Simulation summary

cubic Au [Fm-3m], Y diffusion by exchange with a vacancy, substituting for Au, as a complex with a vacant Au site; RPBE on r2SCAN geometries (remark: the same calculation in r2SCAN missed its lab check on differences between solutes); activation energy of diffusion with equilibrium vacancies: 0.84 eV; activation energy of diffusion at a fixed vacancy concentration: 0.55 eV
gaseous AgBr, name: silver monobromide; r2SCAN-D4//ωB97X-D3(BJ); adiabatic electron affinity: 1.68 eV
a (001) superlattice of perovskite CaTiO3 and CaHfO3, 1 and 1 cation planes in turn, stress-free, space group P21; PBEsol (remark: not checked against measurements); computed band gap: 2.64 eV
the reaction SiH3N(CH3)2* → SiH2N(CH3)2* + H* on Co/Si-terminated CoSi(100) precovered with 2.6 acac per nm², 1.56 nm² cell, acac: acetylacetonate; r2SCAN+rVV10//rev-vdW-DF2 (remark: the same calculation in rev-vdW-DF2 missed its lab check on clean surfaces' barriers; the energy of spin polarization is rev-vdW-DF2's; any barrier to entering the layer is left out; the slab's lower magnetic state isn't used; the top lies below the separated reactants or products); energy of the transition state relative to the gas-phase reactant: -0.47 eV
CCCHCHCHCH ring adsorbed on Ir(100); rev-vdW-DF2 (remark: this method missed its lab check); formation energy (against CH4(g) and H2(g)): 4.90 eV
rutile GeO2 (P42/mnm) doped with Ti on 4.17% of the Ge sites (1.5×10²¹ cm⁻³), regularly spaced neutral dopants, constrained to the pristine r2SCAN cell, no SO coupling; HSE06 on r2SCAN geometries (remark: not checked against measurements); mean energy of the lowest Ti d level in the conduction band (above the valence band edge): 4.11 eV; bottom of the lowest Ti d level in the conduction band (above the valence band edge): 4.10 eV; top of the lowest Ti d level in the conduction band (above the valence band edge): 4.11 eV; filling of the lowest Ti d level in the conduction band: 0.0 %; share on Ti of the lowest Ti d level in the conduction band: 84 %
(0001) face of beta-Si3N4 carrying 6.0 NH2 and 6.0 NH groups per square nanometer, etch step (*N)2(*NH)Si(SH) + HCl(g) → (*N)2(*NH)SiCl + H2S(g) (HCl replacing SH), simulation box with 1.50 nm² in-plane area; transition-state theory on rev-vdW-DF2//r2SCAN+rVV10 (remark: r2SCAN+rVV10 missed its lab check on barriers; a higher saddle may lie on the way; a lower path may exist; the saddle may be that of another motion); log10 of the rate of crossing the barrier in s⁻¹ (from the gas at 1 Torr, per free site, 250 °C): -7.7; log10 of the rate of crossing the barrier in s⁻¹ (from the gas at 1 Torr, per free site, 600 °C): -3.1
alpha-quartz SiO2 [P3_221], Tc substituting for Si (Tc_Si), total magnetization (μB): 2 for q = +1, 1 for q = 0; DD-r2SCAN (remark: the spin is unsure; such values missed their lab check); vertical emission energy if radiative (electron capture at charge +1): 4.37 eV; vertical photoionization energy (electron release from charge 0): 6.95 eV; vertical emission energy if radiative (hole capture at charge 0): 3.64 eV; vertical photoionization energy (hole release from charge +1): 6.22 eV
C [Fd-3m], Li on C's site, charge +1, 2 unpaired electrons, Li relaxed off the site; HSE06 (partly with r2SCAN force constants) + T-matrix (remark: not checked against measurements; leaves out scattering by the defect's spin or reorientation; from a small supercell, whose images affect the defect strongly; rough, as a distortion around the defect is nearly unstable); lowest resonant phonon-scattering frequency (sharp or broad, from the scattering phase shifts): 6.3 THz
gas-phase protolysis Ru(Me-amd)2(CO)2 + HCl → Ru(Me-amd)Cl(CO)2 + HMe-amd, HMe-amd: N,N'-dimethylacetamidine, Me-amd: N,N'-dimethylacetamidinate; ωB97X-D3(BJ); Ru-N distance (reacting bond in the first reactant): 2.09 Å; Ru-N Mayer bond order (reacting bond in the first reactant): 1.02; Hirshfeld charge on the Ru in the first reactant: 0.42 e; H-Cl distance (reacting bond in the second reactant): 1.28 Å; H-Cl Mayer bond order (reacting bond in the second reactant): 0.99
amorphous ternary oxide containing indium and gallium in a mole ratio of 3 to 1, O atom (bonded to 2 In and 1 Ga; 2.53 Å from the defect) at interstitial H (charge -1; as a hydroxyl; nearest metals Ga at 2.4 Å, In at 2.4 Å, In at 2.5 Å, In at 2.7 Å and In at 3.5 Å); LAK on r2SCAN geometries (remark: such values missed their lab check; a learned potential made the glass; metals trap two of the electrons, and in HSE06 such forms are almost never as stable as charge +1; includes a lasting rearrangement of the glass; the sign means little, as η is near 1); quadrupole coupling C_Q of ¹⁷O: -4.02 MHz
SiO2 on the polar faces of 4H-SiC, C atom (bonded to 1 H at 1.09 Å and 3 Si at 1.85 to 1.86 Å; bonded to the added H; 3.9 Å into the 4H-SiC from the interface at the Si face (0001) of 4H-SiC) at a Si vacancy with added 2 H (charge -2; 3.4 Å into the 4H-SiC from the interface at the Si face (0001) of 4H-SiC) in a stack; PBEsol ΔSCF on HSE06 geometries (remark: atoms' shifts narrowly missed their lab check; one small model of the interface); core-level C 1s binding-energy shift (relative to the mean line inside the 4H-SiC without the defect): -0.99 eV; initial-state part of the C 1s shift (relative to the mean line inside the 4H-SiC without the defect): -1.28 eV; final-state (screening) part of the C 1s shift (relative to the mean line inside the 4H-SiC without the defect): 0.29 eV
bare Cu(110), ordered monolayer of the phosphonic acid C6H7O3P (R-PO(OH)2 → RPO3H* + ½ H2, R = phenyl), 4.46 molecules per nm², 2 per cell; r2SCAN+rVV10 on rev-vdW-DF2 geometries (remark: this kind of calculation missed its lab check; such changes were mostly too negative; a thicker slab binds a little more weakly; a proton has passed between the heads, so the equation gives their average form); change in work function on coating: -1.31 eV
hexagonal TaB2 [P6/mmm], Re diffusion by exchange with a vacancy, substituting for Ta, as a complex with a vacant Ta site; optB86b-vdW on r2SCAN geometries (remark: not checked against measurements; activation energies built on it missed their lab check); migration barrier (within the (001) plane): 4.89 eV; upper bound on the migration barrier (in all three dimensions): 7.64 eV; top of the highest hop in which the guest moves (above the lowest guest-vacancy pair): 3.85 eV
reactant complex (RC) of AlH(CH3)2 + CH3CH(CH3)OH → AlH(CH3CH(CH3)O)(CH3) + CH4, a gas-phase protolysis, S = 0; ωB97X-D3(BJ); H-C distance (bond that the reaction forms): 2.72 Å; H-C Mayer bond order (bond that the reaction forms): 0.00
the reaction Ni(CH2CHCH2)(Cp)* → Ni(Cp)* + CH2CHCH2* on Al-terminated NiAl(100); RPBE//rev-vdW-DF2 (remark: this method puts whole depositions too far uphill); reaction energy (each species adsorbed separately): -1.71 eV
thermal ALD of HfSi on Si-terminated HfSi(210) (axes b < c < a) from Hf(CH3)2Cp2, then SiH4, then H2, doses: 10 Pa for 2 s then 100 Pa for 10 s then 100 Pa for 10 s, with 5 s purges; a mean-field microkinetic model on rev-vdW-DF2 (worse than guessing on published processes) (remark: this model missed its lab check; the model has no sink for the precursor's carbon, so any that stays limits growth; no growth of HfSi, with solid SiC favoured; that may be false, as this functional puts deposition too far uphill); net Hf growth per cycle (400 °C): 0.033 atoms/nm²; net Si growth per cycle (400 °C): 0.066 atoms/nm²
tetragonal Hf0.5Zr0.5O2 in P42/nmc with La at 6.25% and Gd at 6.25% of the cation sites and O vacancies at 3.12% of the O sites for charge neutrality, fully relaxed, single Hf14Zr14La2Gd2O62 SQS; r2SCAN (remark: not checked against measurements; the tetragonal cell is distorted, and is tetragonal only on average); mean optical permittivity: 4.80
wurtzite AlN [P63mc], Ge on Al's site next to Zr on Al's site, charge -1, spin 1/2, about Cs symmetry, nucleus: N with 3 Al at 1.86 to 1.90 Å and 1 Ge at 2.00 Å, 2.95 Å from the atom with the most spin; HSE06; net p spin on the atom (in its PAW sphere): 0.011 electrons
CH3CH2O adsorbed on the Mo(110) surface precovered with 10.7 × 10^14 CO/cm², slab area 1.12 × 10⁻¹⁴ cm² per cell; rev-vdW-DF2; net Bader charge on the adsorbate: -0.46 e; work function change on adsorption: -0.43 eV; highest harmonic wavenumber of the adsorbate: 3096 cm-1
hydrogen-occupied oxygen vacancy (one H) in a-In-Sn-Zn-O, metal atomic ratio In:Sn:Zn = 3:1:2; DD-PBE0 (remark: a learned potential made the glass; not checked against measurements; only 6 of 12 sites gave a value; in r2SCAN it would probably ionise first at some sites); standard deviation over sites of the lowest single-hop barrier (charge +1, H moves among the metals): 0.59 eV
monoclinic ZrO2 [P21/c], Al on Zr's site next to Cl on O's site, charge +1, spin 1/2, on the O site with 3 Zr at a mean 2.09 Å, about C1 symmetry, nucleus: Al with 5 O at 1.81 to 2.04 Å and 1 Cl at 2.31 Å, part of the defect, 3.16 Å from the atom with the most spin; HSE06 (remark: this charge is never the stable one; the isotropic part lacks core polarization); principal ²⁷Al hyperfine value (smallest in size): 0.28 MHz; principal ²⁷Al hyperfine value (middle in size): 0.47 MHz; principal ²⁷Al hyperfine value (largest in size): 2.16 MHz
α-Al2O3, Tc substituting for Al (Tc_Al), charge -1, spin 1/2, about C3 symmetry, nucleus: O with 3 Al at 1.81 to 1.98 Å and 1 Tc at 2.10 Å, 2.1 Å from the atom with the most spin, mean of 3 alike; PBEsol on HSE06 geometries; isotropic ¹⁷O hyperfine coupling a: -0.80 MHz; axial ¹⁷O hyperfine coupling b (A∥ = a + 2b): -3.57 MHz; quadrupole coupling eQVzz/h of ¹⁷O: 2.34 MHz; net spin on the atom (in its Voronoi cell): 0.026 electrons
Mg/Si co-substituted wurtzite GaN with cation-site fractions of 8.33% Mg and 8.33% Si, (0001) film, biaxial strain ε = +2%, one quasi-random cation arrangement in a Ga40Mg4Si4N48 cell; r2SCAN+rVV10; volume per cation site: 23.11 Å³; c/a ratio: 1.579; mean internal parameter u: 0.3820; mean in-plane stress (positive if tensile): 8.0 GPa
p(2×2) buckled-dimer model of the bare Si0.5Ge0.5(100) surface, recoil ejection of Si from the surface, kick along the outward normal to the Si atom, which has 3 Si-Ge and 1 Si-Si bonds to the surface and lies 1.55 Å below the highest atom, 1.22 nm² cell at 0 K; r2SCAN; mean length of its Si-Ge bonds to the surface (before the kick): 2.44 Å; length of its Si-Si bond to the surface (before the kick): 2.32 Å
surface reaction CH3CH2I_ads → CH3CHI_ads + H_ads on Ru(0001) with 9.8 × 10¹⁴ cm⁻² of preadsorbed CO, slab area 1.02 × 10⁻¹⁴ cm² per cell; harmonic transition-state theory on r2SCAN+rVV10//rev-vdW-DF2 (remark: the same calculation in rev-vdW-DF2 missed its lab check on clean surfaces' barriers; an adsorbed state may be short-lived; further bonds break past the saddle); log10 of the backward rate constant in s⁻¹ (300 °C, per site at unit coverages): 9.4
wurtzite GaN [P6_3mc], S–Fe defect pair (S_N–Fe_Ga), charge +1, spin 5/2, about C3v symmetry, nucleus: Ga with 4 N at 1.93 to 1.96 Å, 2.92 Å from the atom with the most spin, mean of 3 alike; r2SCAN on HSE06 geometries; net spin on the atom (in its Voronoi cell): 0.008 electrons
gaseous IO2, name: iodine dioxide; binary-encounter-Bethe (BEB) theory on G0W0 levels//ωB97X-D3(BJ) (remark: not checked against measurements); total electron-impact ionization cross section at 100 eV: 7.62 Å²; total electron-impact ionization cross section at 200 eV: 6.26 Å²; total electron-impact ionization cross section at 500 eV: 3.78 Å²; total electron-impact ionization cross section at 1000 eV: 2.31 Å²
Si [Fd-3m], S on Si's site at the Lomer edge dislocation, Burgers vector 1/2⟨110⟩, line along ⟨110⟩, glide plane (001), core structure: 5/7 ring, one defect per 15.4 Å of line; r2SCAN (remark: the crystal between the cell's cores is strongly sheared); distance from S to its nearest atom (in the bulk, charge +1): 2.44 Å; Löwdin charge of S (in the bulk, charge +1): -0.08 e; Hirshfeld moment of S (in the bulk, charge +1): 0.06 μB
gaseous In(OH)(Me-amd)2, name: bis(N,N'-dimethylacetamidinato)(hydroxo)indium; binary-encounter-Bethe (BEB) theory on G0W0 levels//ωB97X-D3(BJ) (remark: not checked against measurements); electron-impact ionization rate coefficient (Maxwellian electrons, kT = 2 eV): 1.4e-15 m³/s; electron-impact ionization rate coefficient (Maxwellian electrons, kT = 3 eV): 9.5e-15 m³/s; electron-impact ionization rate coefficient (Maxwellian electrons, kT = 5 eV): 5.5e-14 m³/s; electron-impact ionization rate coefficient (Maxwellian electrons, kT = 10 eV): 2.7e-13 m³/s
Al(CH3)2(iPr-amd) adsorbed on Al-terminated Ni2Al3(10-11), iPr-amd: N,N'-diisopropylacetamidinate; detailed balance with unit sticking on optB88-vdW//rev-vdW-DF2 (remark: the same calculation in rev-vdW-DF2 missed its lab check on binding energies; some starts fell apart, so it may be short-lived); log10 of the desorption rate constant in s⁻¹ (200 °C): 2.0; log10 of the desorption rate constant in s⁻¹ (300 °C): 5.4; log10 of the desorption rate constant in s⁻¹ (400 °C): 7.8
tetragonal CuAl2 [I4/mcm], freestanding 0.75 nm thick membrane with (101) surface orientation, made, 12 atomic layers, Al termination top and bottom, bulk-truncated d12(Al–Cu) = 0.34 Å, ordered Cl adatoms (4.3 nm⁻²) on the top face only, 300 K, I ∥ [010]; RPBE on rescaled r2SCAN geometries (remark: not checked against measurements); ballistic conductance per width (Fermi level shifted by -0.2 eV): 5.69 G₀/nm; ballistic conductance per width (Fermi level shifted by -0.1 eV): 5.79 G₀/nm; ballistic conductance per width (Fermi level shifted by +0.1 eV): 6.40 G₀/nm; ballistic conductance per width (Fermi level shifted by +0.2 eV): 5.73 G₀/nm